Simulation summary

ωB97M-V/C-PCM//B3LYP-D4 run on NH3-mediated Si–O bond scission in the SiO2 model cluster SiF3-OSiH3 in water, 3 additional explicit H₂O, etchant at 1 mol L⁻¹, associative reaction path (remark: this method missed its lab check) finished: Gibbs free energy of association of the separated reactants into the reactant complex at 25 °C = 30.5 kJ/mol, Gibbs free energy of the first intermediate (adduct) relative to the separated reactants at 25 °C = 12.1 kJ/mol, relative free energy of TS2 at 25 °C (Si-N bond formation, separated reactants taken as zero) = 37.2 kJ/mol, ΔG of the second intermediate vs. separated reactants (adduct, 25 °C) = -7.5 kJ/mol, free energy of the third transition state (2 hydrogen transfers) relative to the isolated reactants at 25 °C = 21.4 kJ/mol, ΔG(separated reactants → adduct IM3) at 25 °C = 11.3 kJ/mol
DFT (PBEsol) run on ZnInGaO4 [R3m, no. 160], yttrium-for-gallium substitution, ordered structure, neutral charge state finished: Y self-force constant along the softest principal axis = 18.1 eV/Å², on-site IFC of Y (intermediate axis) = 21.4 eV/Å², on-site force constant of Y along the stiffest direction = 21.4 eV/Å²
ωB97M-V//ωB97X-D3(BJ) run on gaseous InH2(NH2), name: amidodihydridoindium (remark: not checked against measurements) finished: vertical ionisation energy (VIE) = 9.25 eV, adiabatic ionization energy = 8.58 eV, EA_ad = 0.29 eV, VDE of the anion = 1.03 eV
B2GP-PLYP-D3(BJ)//ωB97X-D3(BJ) run on gaseous CrO2(NH2)2, name: diamidodioxochromium (remark: not checked against measurements; the double hybrid and the other functionals disagree; a structure keeps a stray imaginary mode; spin-contaminated) finished: EA_ad = 0.84 eV
B2GP-PLYP-D3(BJ)//ωB97X-D3(BJ) run on gas-phase ion-pair formation e⁻ + Ru(PhEt) → Ru⁻ + PhEt⁺ + e⁻, PhEt: ethylbenzene (remark: not checked against measurements; an atom's spin-orbit lowering may be too small) finished: thermochemical threshold Eth(0 K) = 9.95 eV
CCSD(T)//ωB97X-D3(BJ) run on the gas-phase dissociative ionization e⁻ + C5Me5 → C9H12⁺ (SMILES CC1=C(C)C(C)=C(C)[C]1) + CH3 + 2 e⁻, parent molecule: pentamethylcyclopentadienyl radical (remark: not checked against measurements; a ground state's spin is unsure) finished: thermochemical threshold Eth(0 K) = 11.78 eV
HSE06 on r2SCAN geometries run on interstitial Ru in amorphous AlN, total charge +1, EF halfway between the band edges, sample mean over cells with the metal at each cell's lowest-energy site (remark: not checked against measurements; a learned potential made the glass) finished: solution energy relative to an isolated Ru atom = -2.78 eV
PBEsol ΔSCF on r2SCAN+rVV10 geometries run on clean (0001) face of Al2O3 in the alpha phase, surface Al atom (bonded to 3 O, and to S of the adsorbate; 0.3 Å above the adsorbate-free surface's top heavy atom) beside intact adsorbed EtSH, surface coverage 0.73 nm⁻² (remark: its lab check passed, but had no case like this) finished: XPS chemical shift of Al 2p3/2 from the substrate component = -0.16 eV
harmonic transition-state theory on optB88-vdW//rev-vdW-DF2 run on Langmuir–Hinshelwood step cyclo[C(C(CH2)2)CCHC(CH3)CHCH](a) + O(a) → cyclo[C(C(CH)(CH2))CCHC(CH3)CHCH](a) + OH(a) over Ru(10-15) (remark: the same calculation in rev-vdW-DF2 missed its lab check on barriers) finished: log10 of the site-normalized forward rate constant in s⁻¹ at unit coverages, 200 °C = -0.6, log10 of the site-normalized forward rate constant in s⁻¹ at unit coverages, 300 °C = 1.9, log10 of the site-normalized forward rate constant in s⁻¹ at unit coverages, 400 °C = 3.6, log₁₀(k_−1/s⁻¹), reverse step, per site with θ = 1 for each reacting adsorbate, T = 300 °C = 1.6
harmonic transition-state theory on optB88-vdW//rev-vdW-DF2 run on the reaction Si3H8* → SiH3SiH2SiH2* + H* on Ni-terminated δ-Ni2Si(100) (axes b < a < c) (remark: the same calculation in rev-vdW-DF2 missed its lab check on barriers; an adsorbate has partly split; the barrier may be too low, as DFT didn't follow the whole path; it probably has a faster way to split) finished: log10(k1/s⁻¹), forward step, T = 200 °C = 12.9, log10(k1/s⁻¹), forward step, T = 300 °C = 13.0, log10(k1/s⁻¹), forward step, T = 400 °C = 13.0, log₁₀(k_−1/s⁻¹), reverse step, per site with θ = 1 for each reacting adsorbate, T = 300 °C = 8.9
r2SCAN meta-GGA run on W(001)/orthorhombic Hf0.5Zr0.5O2/W(001) stack, Zr atom (bonded to 7 O at 2.01 to 2.30 Å; 4.9 Å into the orthorhombic Hf0.5Zr0.5O2 from the electrode's outer plane that the polarization points towards) in a stack (remark: one small model of the interface) finished: ground-state net Bader charge on the zirconium atom = 2.68 e
transition-state theory on rev-vdW-DF2//r2SCAN+rVV10 run on bare TiN(100), reaction W(CO)6 → W(CO)5* + CO* at a full inhibitor layer of butanethiol (bound by BuSH → C4H9S* + ½ H2; 5.6 per nm²), less one molecule per cell,, 1.78 nm² cell, gas at 10 Pa (remark: not checked against measurements; a structure isn't fully relaxed; an unconfirmed saddle; other bonds change too; the product can fall back, so it assumes a further step that takes 1 s; the reference layer relaxed to a lower form; with estimated vibrations) finished: base-10 logarithm of the per-site net rate in s⁻¹ at 150 °C, assuming no competing reactions = -34.1, base-10 logarithm of the per-site net rate in s⁻¹ at 250 °C, assuming no competing reactions = -28.4, base-10 logarithm of the per-site net rate in s⁻¹ at 350 °C, assuming no competing reactions = -26.0